Compound; Symmetry; Functional; Result
Cs2NbIBr5; I4mm, No. 107; r2SCAN+rVV10 shifted to the HSE06 gap; "static index of refraction (electronic only) 2.05; ion-clamped dielectric constant 4.21; refractive index at 589 nm 1.96; long-wavelength birefringence 0.062; birefringence Δn at 589 nm 0.091; threshold energy for direct absorption of 1 per micrometer 1.57 eV"
TbB2C2; P4/mbm, No. 127; r2SCAN meta-GGA; g(E_F) 0.18 per eV per atom
PdAl4Si; R-3m, No. 166; r2SCAN meta-GGA; "CIELAB lightness L* 78; a* (CIELAB colour) 3; yellowness (b*) -7; C*_ab 8"
Co6AlSi; P4/mmm, No. 123; r2SCAN meta-GGA; "3d-projected electron count per Co site in the occupied bands 7.8; occupied Co 3d band center relative to the Fermi level -2.76 eV; 3p-projected electron count per Al site in the occupied bands 2.7; occupied Al 3p band center relative to the Fermi level -4.20 eV; 3p-projected electron count per Si site in the occupied bands 3.2; occupied Si 3p band center relative to the Fermi level -4.91 eV"
Ta2Ni; Fmmm, No. 69; r2SCAN meta-GGA; "interband contribution to ε_2 at 3 eV 14; interband contribution to ε_2 at 5 eV 16"
Mn3Ni4Ga; I4/mmm; r2SCAN+SOC; "Ni orbital magnetic moment (spin quantization axis along c) 0.042 μ_B; Ni orbital moment for magnetization along the a axis 0.034 μ_B"
Cs2LaNpS4; P-3m1, No. 164; HSE06 hybrid DFT; calculated E_g 1.44 eV
ZrCu2Ga2; I4/mmm; r2SCAN meta-GGA; "ω_p 5.63 eV; v_F,rms 7.18 ×10⁵ m/s; ρ_0 × λ 11.5 ×10⁻¹⁶ Ω m²; lowest free-carrier plasma energy 5.27 eV; maximum Drude plasma frequency 6.29 eV; resistivity–mean free path product along the best axis 8.72 ×10⁻¹⁶ Ω m²"
Hf2MoFe3; R-3m, No. 166; r2SCAN meta-GGA; "magnitude of the Mo quadrupole coupling constant 1.46 MHz; highest-frequency Mo NQR line 0.439 MHz; EFG V_zz (Fe) -2.98 ×10²¹ V/m²; electric field gradient asymmetry η at the iron nucleus 0.19"
Cs2CdBr3Cl; Immm, No. 71; r2SCAN+rVV10; E_form -1.75 eV per atom
KTlTiF6; P312; r2SCAN meta-GGA; "m_n* parallel to the (001) plane 48 m₀; electron m* (∥ c) 12 m₀"
Ba2PdBi3; Pmm2, No. 25; r2SCAN+rVV10; "C_abs/V of a small sphere in water (400–700 nm) 16 μm²/μm³; C_abs/V of a small sphere in water (700–1350 nm) 6.4 μm²/μm³"
TaCoAl; P-62m, No. 189; r2SCAN meta-GGA; net magnetic moment μ 0.33 μB/atom
Mg4Pd5In; P4/mmm, No. 123; r2SCAN meta-GGA; "interband contribution to ε_2 at 0.5 eV 42; interband contribution to ε_2 at 0.75 eV 23; interband contribution to ε_2 at 1 eV 9.5; interband contribution to ε_2 at 1.25 eV 5.5; interband contribution to ε_2 at 1.5 eV 4.2; interband contribution to ε_2 at 2 eV 5.9"
Cs2MnAlS4; Fddd, No. 70; r2SCAN+rVV10; electron effective mass 4.20 m₀
cubic PbHfO3; Pm-3m; r2SCAN meta-GGA; "Hf–O nearest-neighbor distance 2.07 Å; Pb–O nearest-neighbor distance 2.92 Å"
MnAm6Ge2S14; P3, No. 143; HSE06 hybrid DFT; calculated minimum direct energy gap 0.64 eV
NbV4Fe5; P4/mmm, No. 123; r2SCAN meta-GGA; "interband contribution to ε_2 at 0.5 eV 92; interband contribution to ε_2 at 0.75 eV 43; interband contribution to ε_2 at 1 eV 29; interband contribution to ε_2 at 1.25 eV 28; interband contribution to ε_2 at 1.5 eV 27; interband contribution to ε_2 at 2 eV 18"
YNiIr2Si2; Imma; r2SCAN meta-GGA; "elastic stiffness C44 111 GPa; elastic stiffness C55 91.1 GPa; elastic stiffness C66 78.8 GPa"
α-PbO2; Pbcn, No. 60; r2SCAN meta-GGA; "avg. Bader vol. (Pb) 13.9 Å³; avg. Bader vol. (O) 13.6 Å³"
CoPd6Cu; Fm-3m, No. 225; r2SCAN meta-GGA; "μ_0M_s 0.40 T; spin polarisation P(E_F) -51 %"
ordered Ta0.5Nb0.5Mn; Fm-3m, No. 225; r2SCAN meta-GGA; "C_abs/V of a small sphere in water (400–700 nm) 6.8 μm²/μm³; C_abs/V of a small sphere in water (700–1350 nm) 2.0 μm²/μm³"
Ba5V5O14; C2; r2SCAN+U; "V–O nearest-neighbor distance 1.71 Å; Ba–O nearest-neighbor distance 2.66 Å"
SrIrGeSi2; I4mm; r2SCAN meta-GGA; D(E_F) with spin-orbit interaction 0.37 per eV per atom